Calculated properties

We ran HSE06+SOC on p-type conduction in orthorhombic magnesium tin nitride and found that its Seebeck coefficient at 600 K (doping 1e+18 per cm³) is 675 μV/K, its Seebeck coefficient at 600 K (doping 1e+19 per cm³) is 478 μV/K, its Seebeck coefficient at 600 K (doping 1e+20 per cm³) is 290 μV/K and its Seebeck coefficient at 600 K (doping 1e+21 per cm³) is 145 μV/K.

We ran r2SCAN+SOC on p-type conduction in Sc₂Ir₅SiB₂ [No. 127] (remark: The undoped crystal's own electrons and holes change the coefficient by 10 μV/K or more up to 10²¹ per cm³ at 300 K, up to 10²¹ at 600 K and up to 10²¹ at 900 K, and the second set's often at heavier doping and lower temperature too. Those values, of which some even have their sign reversed, hang on the overlap, and on giving electrons and holes the same relaxation time. r2SCAN can close a real gap. HSE06 gives these bands no gap) and found that its Seebeck coefficient at 600 K (doping 1e+18 per cm³) is -38 μV/K, its Seebeck coefficient at 600 K (doping 1e+19 per cm³) is -38 μV/K, its Seebeck coefficient at 600 K (doping 1e+20 per cm³) is -39 μV/K and its Seebeck coefficient at 600 K (doping 1e+21 per cm³) is -49 μV/K.

We ran r2SCAN+SOC on holes in Bi2Sn5S8 [P-3m1] (remark: The undoped crystal's own electrons and holes change the coefficient by 10 μV/K or more up to 10²⁰ per cm³ at 300 K, up to 10²⁰ at 600 K and up to 10²⁰ at 900 K, and the second set's often at heavier doping and lower temperature too. Those values hang on the overlap, and on giving electrons and holes the same relaxation time. r2SCAN can close a real gap. HSE06 gives these bands no gap) and found that its Seebeck coefficient at 600 K (doping 1e+18 per cm³) is 37 μV/K, its Seebeck coefficient at 600 K (doping 1e+19 per cm³) is 38 μV/K, its Seebeck coefficient at 600 K (doping 1e+20 per cm³) is 47 μV/K and its Seebeck coefficient at 600 K (doping 1e+21 per cm³) is 40 μV/K.

We ran r2SCAN+SOC on electron transport in Y₃TaO₇ [No. 20] and found that its Seebeck coefficient at 600 K (doping 1e+18 per cm³) is -694 μV/K, its Seebeck coefficient at 600 K (doping 1e+19 per cm³) is -496 μV/K, its Seebeck coefficient at 600 K (doping 1e+20 per cm³) is -302 μV/K and its Seebeck coefficient at 600 K (doping 1e+21 per cm³) is -125 μV/K.

When electrons in Si [Ia-3] is calculated with r2SCAN+SOC (remark: The undoped crystal's own electrons and holes change the coefficient by 10 μV/K or more up to 10²⁰ per cm³ at 300 K, up to 10²⁰ at 600 K and up to 10²⁰ at 900 K, and the second set's often at heavier doping and lower temperature too. Those values hang on the overlap, and on giving electrons and holes the same relaxation time. r2SCAN can close a real gap. HSE06 gives these bands no gap), the Seebeck coefficient at 600 K (doping 1e+18 per cm³) is -5 μV/K, the Seebeck coefficient at 600 K (doping 1e+19 per cm³) is -10 μV/K, the Seebeck coefficient at 600 K (doping 1e+20 per cm³) is -59 μV/K and the Seebeck coefficient at 600 K (doping 1e+21 per cm³) is -122 μV/K.

We ran HSE06+SOC on electron transport in SrHgO₂ [No. 166] and found that its Seebeck coefficient at 600 K (doping 1e+18 per cm³) is -706 μV/K, its Seebeck coefficient at 600 K (doping 1e+19 per cm³) is -508 μV/K, its Seebeck coefficient at 600 K (doping 1e+20 per cm³) is -313 μV/K and its Seebeck coefficient at 600 K (doping 1e+21 per cm³) is -136 μV/K.

We ran HSE06+SOC on electron transport in kotoite-type cadmium orthoborate and found that its Seebeck coefficient at 600 K (doping 1e+18 per cm³) is -461 μV/K, its Seebeck coefficient at 600 K (doping 1e+19 per cm³) is -267 μV/K and its Seebeck coefficient at 600 K (doping 1e+20 per cm³) is -101 μV/K.

We ran HSE06+SOC on p-type conduction in Ba₅Sb₂O₂ [No. 123] and found that its Seebeck coefficient at 600 K (doping 1e+18 per cm³) is 451 μV/K, its Seebeck coefficient at 600 K (doping 1e+19 per cm³) is 264 μV/K, its Seebeck coefficient at 600 K (doping 1e+20 per cm³) is 124 μV/K and its Seebeck coefficient at 600 K (doping 1e+21 per cm³) is 40 μV/K.

We ran r2SCAN+SOC on electron transport in Ba₄VN₄ [No. 2] (remark: The undoped crystal's own electrons and holes change the coefficient by 10 μV/K or more up to 10¹⁹ per cm³ at 300 K, up to 10²⁰ at 600 K and up to 10²¹ at 900 K, and the second set's often at heavier doping and lower temperature too. Those values hang on the gap, and on giving electrons and holes the same relaxation time. r2SCAN usually makes a gap too narrow. HSE06 gives these bands a gap of 0.36 eV) and found that its Seebeck coefficient at 600 K (doping 1e+18 per cm³) is -16 μV/K, its Seebeck coefficient at 600 K (doping 1e+19 per cm³) is -42 μV/K, its Seebeck coefficient at 600 K (doping 1e+20 per cm³) is -178 μV/K and its Seebeck coefficient at 600 K (doping 1e+21 per cm³) is -97 μV/K.

We ran r2SCAN+SOC on p-type conduction in BaSrTi₂N₄ [No. 99] (remark: The undoped crystal's own electrons and holes change the coefficient by 10 μV/K or more up to 10¹⁸ per cm³ at 900 K, and the second set's often at heavier doping and lower temperature too. Those values hang on the gap, and on giving electrons and holes the same relaxation time. r2SCAN usually makes a gap too narrow. HSE06 gives these bands a gap of 1.83 eV) and found that its Seebeck coefficient at 600 K (doping 1e+18 per cm³) is 768 μV/K, its Seebeck coefficient at 600 K (doping 1e+19 per cm³) is 570 μV/K, its Seebeck coefficient at 600 K (doping 1e+20 per cm³) is 373 μV/K and its Seebeck coefficient at 600 K (doping 1e+21 per cm³) is 184 μV/K.

We ran HSE06+SOC on electrons in Sr(BrO3)2·H2O [C2/c] and found that its Seebeck coefficient at 600 K (doping 1e+18 per cm³) is -704 μV/K, its Seebeck coefficient at 600 K (doping 1e+19 per cm³) is -506 μV/K, its Seebeck coefficient at 600 K (doping 1e+20 per cm³) is -308 μV/K and its Seebeck coefficient at 600 K (doping 1e+21 per cm³) is -121 μV/K.

We ran r2SCAN+SOC on p-type conduction in ZnAlPS [No. 160] and found that its Seebeck coefficient at 600 K (doping 1e+18 per cm³) is 638 μV/K, its Seebeck coefficient at 600 K (doping 1e+19 per cm³) is 440 μV/K, its Seebeck coefficient at 600 K (doping 1e+20 per cm³) is 249 μV/K and its Seebeck coefficient at 600 K (doping 1e+21 per cm³) is 96 μV/K.